Compound  Functional  Remark  Activation barrier from the adsorbed reactant [eV]  Energy of the transition state relative to the gas-phase reactant [eV]
surface decomposition of SiBr$_2$I$_2$* to SiBr$_2$I* + I* on the Si termination of Mo$_3$Si(110)  optB88-vdW//rev-vdW-DF2  the same calculation in rev-vdW-DF2 missed its lab check; the barrier may be too low, as DFT didn't follow the whole path; the saddle is mainly another motion than the bond's breaking  0.32  -2.03